Simulation summary

Within transition-state theory on rev-vdW-DF2//r²SCAN+rVV10 (no better than guessing on published processes), the initial uptake of Hf(NO3)4 after the inhibitor aniline (100 Pa; a full layer wherever it stays) on clean Cu(111) compared with amorphous SiO2 with an OH density of 4.1 nm⁻² (p_precursor = 10 Pa) (remark: this method missed its lab check on sticking probabilities; first steps on ideal surfaces, not a film's selectivity; one patch of a glass that a learned potential made; the slab has a lower form; this approach missed its lab check on selectivity; uptake on Cu(111) is rough) is found to have a log10 of the uptake rate on Cu(111) over that on SiO2 (150 °C) of 4.7, a log10 of the uptake rate on Cu(111) over that on SiO2 (250 °C) of 5.0 and a log10 of the uptake rate on Cu(111) over that on SiO2 (350 °C) of 5.2.